Computed values

1. β-Si₃N₄(0001) (NH₂: 6.0 nm⁻², NH: 6.0 nm⁻²), band of the symmetric N-H stretch of NH2 bonded to Si (one mode per cell) at the reacting site after the step N-H* + Hf(NEtMe)4 → N-Hf(NEtMe)3* + HNEtMe, A_cell = 1.5 nm²: rev-vdW-DF2 (remark: such values missed their lab check in r2SCAN+rVV10; the product may have lower forms) harmonic frequency 3375 cm⁻¹